DFT results

We ran DFT (r2SCAN) on C on O's site next to Zn on Ga's site in β-Ga2O3 (space group C2/m) (in its lowest form at each charge) (remark: not checked against measurements) and found that its transition level above valence band (+3/0) is 1.93 eV, its pressure coefficient of the transition level's height above the valence band (+3/0) is 0 meV/GPa and its pressure coefficient of the transition level's depth below the conduction band (+3/0) is 45 meV/GPa.